At the PBE0-D3(BJ)//ωB97X-D3(BJ) level, the gas-phase dissociative electron attachment e⁻ + VOCl3 → VCl3 + O⁻ (remark: not checked against measurements) shows a thermochemical threshold energy at 0 K of 3.85 eV. At the ωB97M-V//ωB97X-D3(BJ) level, the gas-phase dissociative electron attachment e⁻ + In(C5Me5)Me2 → In(C5Me5)Me + CH3⁻ (remark: not checked against measurements) shows a thermochemical threshold energy at 0 K of 2.43 eV. At the B2GP-PLYP-D3(BJ)//ωB97X-D3(BJ) level, dissociative electron ionisation of an isolated SiCl2(SH) molecule giving neutral SiCl(SH), Cl⁺ and 2 outgoing electrons (remark: not checked against measurements) shows a thermochemical threshold energy at 0 K of 15.70 eV. According to CCSD(T)//ωB97X-D3(BJ), the gas-phase ion-pair formation e⁻ + SiMe3 → SiMe2⁺ + CH3⁻ + e⁻ (remark: not checked against measurements) has a thermochemical threshold energy at 0 K of 10.44 eV. At the ωB97M-V//ωB97X-D3(BJ) level, the gas-phase dissociative electron attachment e⁻ + SiMe2Br2 → SiMe2Br + Br⁻ (remark: not checked against measurements) shows a thermochemical threshold energy at 0 K of 0.93 eV. According to ωB97M-V//ωB97X-D3(BJ), gas-phase negative ion formation via e⁻ + ZrCl3(OAc) → ZrCl2(OAc) + Cl⁻ (remark: not checked against measurements) has a thermochemical threshold energy at 0 K of 1.10 eV. According to PBE0-D3(BJ)//ωB97X-D3(BJ), electron ionization of gaseous RuCl with loss of a neutral chlorine atom to leave Ru⁺ + 2e⁻ (remark: not checked against measurements; an atom's spin-orbit lowering may be too small) has a thermochemical threshold energy at 0 K of 11.00 eV. According to CCSD(T)//ωB97X-D3(BJ), the gas-phase dissociative ionization e⁻ + dioxane → C4H7O2⁺ (SMILES [CH]1COCCO1) + H + 2 e⁻ (parent molecule: 1,4-dioxane) has a thermochemical threshold energy at 0 K of 10.55 eV. According to CCSD(T)//ωB97X-D3(BJ), the EI fragmentation RuCl(NH2) + e⁻ → [NH2]⁺ + RuCl + 2e⁻ (gas phase) (remark: not checked against measurements) has a thermochemical threshold energy at 0 K of 14.31 eV. At the CCSD(T)//ωB97X-D3(BJ) level, the gas-phase ion-pair formation e⁻ + RuMeCl3 → RuMeCl2⁺ + Cl⁻ + e⁻ (remark: not checked against measurements; some of this molecule's thresholds have a large triples correction; a ground state's spin is unsure) shows a thermochemical threshold energy at 0 K of 8.16 eV. According to ωB97M-V//ωB97X-D3(BJ), the gas-phase EI fragmentation HfCl2Br2 + e⁻ → [HfCl2Br]⁺ + Br + 2e⁻ (remark: not checked against measurements) has a thermochemical threshold energy at 0 K of 12.16 eV. At the r2SCAN-D4//ωB97X-D3(BJ) level, dissociative attachment (e + SiI → Si⁻ + I, gas phase) (remark: not checked against measurements) shows a thermochemical threshold energy at 0 K of 1.61 eV.